Computed values

Compound	System	Method	Adiabatic ionization energy [eV]
gaseous CH2FCF2	name: 1,1,2-trifluoroethyl radical	ωB97M-V//ωB97X-D3(BJ)	8.20
gaseous AsH2	name: arsenic dihydride	PBE0-D3(BJ)//ωB97X-D3(BJ)	9.49